the barium calcium tin telluride Ba<sub>2</sub>CaSnTe<sub>4</sub> [P2/m] was studied in r2SCAN with spin–orbit coupling, where its intrinsic S at 900 K equals -668 μV K⁻¹.